First-principles data

Na2MoO4 (disodium molybdate) in #62 by r²SCAN -> ΔH_f -2.21 eV atom⁻¹ [expt.: Na2MoO4 (Fd-3m): formation enthalpy = -368 kcal/mol (298 K)]
AlNb in #65 by r²SCAN -> G-modulus 76 GPa, Young's modulus (Y) 196 GPa